Crystal; Space group; System; Method; Remark; Result; lab value
Hf3P2S3; P-62m, no. 189; +3.6% [11-20] uniaxial strain; SevenNet-l3i5 (machine-learned potential); -; mean atomic volume 19.6 Å³ per atom; -
AlP (aluminum phosphide); P63mc, no. 186; lattice parameters set to AlAs values; DFT (PBE); -; "C33 118.7 GPa; C44 37.16 GPa; Poisson's ratio from the Hill-averaged bulk and shear moduli 0.152; speed of sound (longitudinal, polycrystalline) 7.143 km s⁻¹; polycrystalline transverse sound velocity 4.575 km s⁻¹; elastic Debye temperature θD 522.0 K"; unstrained AlP (F-43m): Debye temperature 687 K (300 K)
BaTiO3 (BTO); R-3, no. 148; -; DFT (PBE); -; lowest optical phonon frequency at Γ (imaginary shown as negative) 105.7 1/cm; -
InPS4; I-4; at 3 GPa; DFT (PBE); -; hole effective mass (harmonic mean over directions) 0.785 m0; -
ZrSi2O6; C222, no. 21; under 1.5 GPa; DFT (LDA); doubtful; hole effective mass (harmonic mean over directions) 1.764 m0; -
InTe (indium monotelluride); -; ultrathin sheet; DFT (PBEsol); -; ionization potential (IP) 5.47 eV; -
Sr2PbZrO6; Fm-3m; -; DFT (PBEsol); -; mean atomic volume 14.6 Å³ per atom; -
layered perovskite Sr2VO4; -; -; vdW-DF; doubtful; mean density of states in a window of roughly ±0.4 eV centred on EF 0.431 states/eV per atom; -